- MgPt2Sn3Sr2 (space group Cm): r²SCAN+SOC density of states within about 0.2 eV of the Fermi level 0.376 states/eV per atom